1. PtSTe in P3m1: PBE+D3(BJ) near-Fermi-level density of states (DOS, window half-width ≈ 0.2 eV) 0.256 states/eV per atom, ħω_p (directional average) 3.110 eV, c-axis Drude plasma frequency 2.720 eV, ρ0λ averaged over transport directions 27.83 10⁻¹⁶ Ω m², ρ0 × λ (∥ c) 29.81 10⁻¹⁶ Ω m²
2. ordered Ta0.5Nb0.5W in P2/m, uniaxial strain ε = +1.5% along [010]: MACE-MPA-0 (machine-learned potential) V/N 17.1 Å³/atom
3. corderoite (Hg3S2Cl2), P = 4 GPa: HSE06@PBE calculated lowest direct band-gap energy E_dir 3.079 eV [measured: Hg3S2Cl2 (I213) at ambient pressure: optical gap = 3.2 eV]
4. AlGeSiO6 in P2: LDA ρ 2.636 g/cm³, mean nearest-neighbour (NN) spacing 1.655 Å, length of lattice vector a 5.185 Å, lattice parameter b 5.902 Å, lattice parameter c 5.222 Å, β (conventional cell) 118.1 deg
5. GeSb2SeTe3, isolated sheet: revPBE (remark: doubtful) IP 5.00 eV
6. K2CdF2Cl2 in I4/mmm: GGA-PBEsol electron band mass 0.52 m_0
7. Co in Fm-3m: LAK net magnetic moment μ 1.89 μB/atom [measured: saturation moment per atom = 1.75 μB (fcc, 0 K)]
8. TaWMoN3 in R3, -0.75% biaxial strain in the (0001) plane: r²SCAN calculated VBM–CBM gap 0.00 eV
9. MgHg3Zn2S6 in P3m1: r²SCAN calculated lowest direct band-gap energy E_dir 0.681 eV
10. In4PAsSb2 in Cm, +2% biaxial strain in the (001) plane: GGA-PBEsol (remark: doubtful) near-Fermi-level density of states (DOS, window half-width ≈ 0.2 eV) 0.040 states/eV per atom
11. TaNbC2 in P-6m2, +2% uniaxial strain along [11-20]: LDA calculated VBM–CBM gap 0.00 eV
12. Mg6S3Te2Se in P31m, -0.5% biaxial strain in the (0001) plane: GGA-PBE calculated lowest direct band-gap energy E_dir 1.933 eV
13. Cu3AsSe3S in R3m: GGA-PBEsol enthalpy of formation -0.02 eV atom⁻¹
14. Ta2Br in C2/m: GGA-PBEsol transverse sound velocity vt of the polycrystalline aggregate 2.155 km s⁻¹, Debye temperature derived from elastic moduli 270.2 K
15. TaVNb2O10 in Cm, P = 2.5 GPa: rSCAN (remark: doubtful: the cells may differ in a second way, such as a distortion that only some of them made, so their differences needn't come from the stated change) electron band mass 0.70 m_0
16. ordered W0.5Mo0.5N in P6_3/mmc, uniaxial strain ε = +0.75% along [0001]: GGA-PBEsol near-Fermi-level density of states (DOS, window half-width ≈ 0.2 eV) 0.365 states/eV per atom, strain energy per atom 1.131 meV atom⁻¹, longitudinal stress in uniaxial tension (+) or compression (−) 5.131 GPa
17. YScAl2O6 in P-3m1: GGA-PBEsol electron band mass 0.42 m_0
18. rock-salt argentous fluoride, +0.75% isotropic strain within the (001) plane: WC mean magnitude of the group velocity on the Fermi surface 2.083 10⁵ m/s
19. Mn2FePt3 in Cmmm, on the lattice of Mn2FeNi3: LDA (remark: doubtful) near-Fermi-level density of states (DOS, window half-width ≈ 0.2 eV) 1.081 states/eV per atom
20. Li2VNbO6 in R-3: GGA-PBEsol V/N 9.8 Å³/atom
21. InB5P6 in Cm: GGA-PBE average distance from the In site to its 4 nearest neighbors 2.415 Å
22. In3As2Sb in I-4m2: PBE+D3 enthalpy of formation -0.18 eV atom⁻¹
23. Sn2Ge2SeTe3 in Pm: r2SCAN+rVV10 electron band mass 0.20 m_0
24. Hf6ZrN7 in C2/m, +1.6% isotropic strain within the (001) plane: r²SCAN near-Fermi-level density of states (DOS, window half-width ≈ 0.4 eV) 0.311 states/eV per atom, strain energy per atom 9.608 meV atom⁻¹, avg. in-plane stress (+ = tension) 8.388 GPa
25. NaLiAl2O4 in Pc: WC mh* (harmonic average over directions) 2.857 m_0
26. YPt2Si2 in P4/nmm: GGA-PBE near-Fermi-level density of states (DOS, window half-width ≈ 0.2 eV) 0.492 states/eV per atom
27. PdNi in P-6m2, +1.5% isotropic strain within the (10-10) plane: GGA-PBEsol net magnetic moment μ 0.53 μB/atom
28. CdCuO2 in P4/nmm: rev-vdW-DF2 near-Fermi-level density of states (DOS, window half-width ≈ 0.2 eV) 0.306 states/eV per atom
29. Ba2PbSnO6 in P4/mmm: r2SCAN+D3(BJ) (remark: doubtful: the average over energy may be far from the value at the Fermi level itself, and can even change the other way) near-Fermi-level density of states (DOS, window half-width ≈ 0.2 eV) 0.185 states/eV per atom
30. In2GaAlO6 in Cm: r²SCAN calculated VBM–CBM gap 2.45 eV
31. Tm2Mn12InSn11 in P-6m2: GGA-PBE V/N 17.7 Å³/atom
32. Au3CdSn in P3m1, applied [11-20]–[0001] shear of +3.6%: AM05 near-Fermi-level density of states (DOS, window half-width ≈ 0.2 eV) 0.288 states/eV per atom